Simulation summary

When Er2Co3Ga9 (space group Cmcm, orthorhombic) is calculated with r²SCAN, the occupation n_5d per Er atom is 2.4, the centre of gravity of the occupied Er 5d states with respect to the Fermi energy is -2.86 eV, the occupation n_3d per Co atom is 8.0, the centre of gravity of the occupied Co 3d states with respect to the Fermi energy is -1.47 eV, the occupation n_4s per Ga atom is 1.0 and the centre of gravity of the occupied Ga 4s states with respect to the Fermi energy is -6.70 eV.